Simulation summary

With r2SCAN+rVV10, we obtain for an O atom (bonded to C; O-C 1.14 Å; one of 2 alike) of intact adsorbed dicobalt hexacarbonyl tert-butylacetylene on bare Ir(111) (coverage 0.63 per nm²) (remark: partly dissociated, with a bond stretched by over 18%; at best metastable, as a reacted form is lower) a height above the topmost non-hydrogen atom of the adsorbate-free surface of 4.9 Å.
With r2SCAN+rVV10, we obtain for an F atom (in C4F3; bonded to C; F-C 1.34 Å; one of 2 alike) of reacted hexafluorobutadiene (split into 3 × F (on Al) and C4F3 (on Al and N)) on bare AlN(10-10) (coverage 1.08 per nm²) (remark: other products may be lower) a height above the topmost non-hydrogen atom of the adsorbate-free surface of 3.0 Å.
With r2SCAN+rVV10, we obtain for an F atom (in F4S; bonded to S; F-S 1.58 Å) of reacted SF6 (split into F4S (on La) and 2 × F (on La)) on bare h-La₂O₃(0001) (θ = 0.83 nm⁻²) (remark: other products may be lower) a height above the topmost non-hydrogen atom of the adsorbate-free surface of 3.8 Å.
Calculations on an F atom (in F3S; bonded to S; F-S 1.56 Å; one of 2 alike) of reacted SF6 (split into F3S (on N), F (on N) and 2 × F (on Ga)) on clean (101̄0) surface of GaN (θ = 1.01 nm⁻²) with r2SCAN+rVV10 (remark: other products may be lower) yield a height above the topmost non-hydrogen atom of the adsorbate-free surface of 2.1 Å.
With r2SCAN+rVV10, we obtain for an O atom (bonded to C, and to Zr of the surface; O-C 1.29 Å, O-surface Zr 2.16 Å) of intact adsorbed CoCp(CO)2 on clean m-ZrO₂(1̄11) (θ = 0.75 nm⁻²) a height above the topmost non-hydrogen atom of the adsorbate-free surface of 1.2 Å.
With r2SCAN+rVV10, we obtain for a Cl atom (bonded to Hf, and to Si of the surface; Cl-Hf 2.69 Å, Cl-surface Si 2.26 Å) of intact adsorbed HfCp2Cl2 on dehydrated a-SiO₂ surface carrying free OH groups (1.4 per nm²) alongside strained, exposed Si atoms (θ = 0.69 nm⁻²) (remark: one small patch, and a learned potential made the glass; the surface is metastable, as it has a lower form) a height above the topmost non-hydrogen atom of the adsorbate-free surface of 1.0 Å.
Calculations on an F atom (bonded to C; F-C 1.37 Å) of intact adsorbed hexafluorobutadiene on bare MgO(100) (coverage 0.71 per nm²) with r2SCAN+rVV10 (remark: at best metastable, as a reacted form is lower) yield a height above the topmost non-hydrogen atom of the adsorbate-free surface of 4.6 Å.
With r2SCAN+rVV10, we obtain for a C atom (in C4F5; bonded to 2 C and F; C-C 1.33 to 1.43 Å, C-F 1.36 Å) of reacted hexafluorobutadiene (split into F (on Hf) and C4F5 (on O)) on (1̄11)-oriented monoclinic HfO₂ with a hydroxylated surface holding 2.3 terminal OH, 2.3 bridged OH and 2.3 H₂O per square nanometre (θ = 0.76 nm⁻²) (remark: other products may be lower) a height above the topmost non-hydrogen atom of the adsorbate-free surface of 2.9 Å.